{"compound": "Zn7Se6Te", "space_group": "Imm2", "system": "neutral Se vacancy (site 3 of 3), 28-atom cell", "method": "PBEsol", "calculated largest energy gap near the Fermi level [eV]": 0.984, "calculated E_LUMO − E_HOMO [eV]": 0.984}